DFT results

[PBE0@PBE] GaInS2, 2D form, in-plane uniaxial ε = +3%, ⊥ shortest lattice translation: theoretical energy gap = 3.28 eV
[GW (G₀W₀@PBE)] Sc3AlN4 [P-43m], +1.5% uniaxial strain along [110], other dimensions held: theoretical energy gap = 3.44 eV
[HSE06@PBE] α-B [R-3m], +1.5% uniaxial strain along [1-100], other dimensions held: theoretical energy gap = 2.14 eV; vs lab value: unstrained B (phase not stated): band gap 1.55 eV (298 K)
[revPBE] In2GeSiO7 [Cm]: theoretical energy gap = 2.66 eV